Within PET-OMat-S (machine-learned potential), V_{N}^{0} (site 1 of 3) in Ga4Al2N3P3 (P3m1) (pure-element reservoirs, 36-atom supercell) is found to have a formation energy of 1.9 eV.

Within DFT-PBE, a two-dimensional crystal of Sc2Sb2SeS3Te2 is found to have a mean distance to the nearest neighbour of 2.697 Å, a height between the outermost atoms of 6.707 Å, a lattice constant a of 4.014 Å, a lattice constant b of 6.946 Å, a mean distance from Se to its 3 nearest neighbours of 2.792 Å and a mean distance from S to its 3 nearest neighbours of 2.575 Å.

Within DFT-PBEsol, the (100) surface of W5Mo2 (Fmmm) (6.3 Å film) (remark: doubtful: the cells may differ in a second way, such as a distortion that only some of them made, so their differences needn't come from the stated change) is found to have a density of states within about 0.2 eV of the Fermi level of 0.805 states/eV per atom.

Within DFT (LDA), SbIn2As3 (P-6m2) is found to have a lattice constant a of 3.887 Å and a lattice constant c of 10.51 Å.

V_{Sn}^{0} (next to 4 Sn) in Ge2Sn3 (C2/m) (30-atom supercell) was studied in r2SCAN+D3(BJ), where its density of states within about 0.4 eV of the Fermi level equals 0.230 states/eV per atom.

Al_{Ge} in GeSiO4 (P21212) (site fraction 1/4) was studied in DFT-PBE, where its substitution energy equals -2.2 eV.

the GaAlNP(11-20) surface (P3m1) (film thickness 8.6 Å) was studied in DFT-PBEsol, where its mean distance to the nearest neighbour equals 1.998 Å, its distance between the film's outermost nuclei equals 8.031 Å and its shortest distance between two atoms equals 1.823 Å.

TiB (Pnma) was studied in DFT-PBEsol, where its density of states within about 0.2 eV of the Fermi level equals 0.498 states/eV per atom.

LiAg3Pd2H4 (Amm2) was studied in DFT-PBEsol, where its theoretical band gap equals 0.0 eV.

TiNbSi4 (F222) was studied in DFT-PBEsol, where its formation energy equals -0.7 eV/atom.

Within DFT-PBE, the (11-20) surface of MoN (P63/mmc) (7.1 Å film) is found to have a density of states within about 0.2 eV of the Fermi level of 0.592 states/eV per atom.

Within DFT-r2SCAN, Hg2AsI (R3m) (remark: doubtful: it includes the strain energy of another functional's geometry) is found to have a formation energy of -0.1 eV/atom.

Within DFT-PBEsol, the beta-bismuth(III) fluoride(0 1 0) surface (film thickness 3.6 Å) is found to have a mean distance to the nearest neighbour of 2.179 Å, a distance between the film's outermost nuclei of 2.744 Å and a shortest distance between two atoms of 2.175 Å.

Within DFT-PBE, the Fe4Co(0001) surface (R-3m) (film thickness 12.3 Å) is found to have a work function of 3.9 eV.

the gadolinium oxyselenide(11-20) surface (P-3m1) (film thickness 7.7 Å) was studied in DFT-PBEsol, where its mean distance to the nearest neighbour equals 2.338 Å, its distance between the film's outermost nuclei equals 6.171 Å and its shortest distance between two atoms equals 2.177 Å.

Within DFT-HSE06, willemite-II trisilicon tetranitride is found to have a theoretical widest gap near the Fermi level of 5.541 eV and a theoretical gap between filled and empty levels of 5.541 eV. In experiments on Si3N4 (amorphous), the band gap is 5.0 eV (298 K).